Computed values

[DFT (PBE)] cubic MgHfCo₄ (F4̄3m, #216): net spin moment = 0.61 μB per atom
[r2SCAN meta-GGA] rhombohedral Zr₂Mn₃Si (R3̄m, #166): net spin moment = 0.27 μB per atom
[r2SCAN meta-GGA] ferruccite (sodium fluoroborate) (Cmcm, #63): net spin moment = 0.00 μB per atom
[r2SCAN meta-GGA] ZrNb4O8 (P63/mmc): net spin moment = 0.00 μB per atom
[r2SCAN meta-GGA] tetragonal NaMn₂P₂ (I4/mmm, #139): net spin moment = 0.00 μB per atom
[r²SCAN+rVV10] Cs3AuPb4 (P-4m2): net spin moment = 0.00 μB per atom
[DFT (PBE)] orthorhombic Cs₃SrCa₂Bi₃ (Pmmn, #59): net spin moment = 0.00 μB per atom
[DFT (PBE)] orthorhombic PuBC (Cmcm, #63): net spin moment = 0.00 μB per atom
[r2SCAN meta-GGA] Rb2AgInF6 (C2/c): net spin moment = 0.00 μB per atom
[r²SCAN+rVV10] Eu2OIF (Cmme): net spin moment = 2.80 μB per atom
[r2SCAN meta-GGA] K4MnOF4 (R3m): net spin moment = 0.00 μB per atom
[DFT (PBE)] trigonal BaInSi (P3m1, #156): net spin moment = 0.00 μB per atom
[r²SCAN+rVV10] monoclinic IrSiS (Pc, #7): net spin moment = 0.00 μB per atom
[r²SCANh] monoclinic barium thiosilicate (P2₁/m, #11): net spin moment = 0.00 μB per atom
[r²SCAN+U+rVV10] tetragonal Sr₂MnTaO₆ (I4/m, #87): net spin moment = 0.00 μB per atom
[r²SCAN+U] Nd2FeAlO6 (P21/m) (remark: 4f moments left out): net spin moment = 0.00 μB per atom
[r2SCAN meta-GGA] NpTc2 (I41/amd) (remark: the magnetic order is undecided): net spin moment = 0.98 μB per atom
[DFT (PBE)] Cs2SrMgBi2 (Pccm): net spin moment = 0.00 μB per atom
[r²SCAN+rVV10] LaSnI (P4/nmm): net spin moment = 0.00 μB per atom
[r2SCAN meta-GGA] B2 TiFe: net spin moment = 0.00 μB per atom
[DFT (PBE)] orthorhombic Ta₄VB₄ (Cmmm, #65): net spin moment = 0.00 μB per atom
[r²SCAN+rVV10] hexagonal NaZnP (P6₃/mmc, #194): net spin moment = 0.00 μB per atom
[HSE06 hybrid DFT] tetragonal SrCuN (I4/mmm, #139): net spin moment = 0.00 μB per atom
[r2SCAN meta-GGA] tetragonal BaPbV₂O₆ (I4mm, #107): net spin moment = 0.00 μB per atom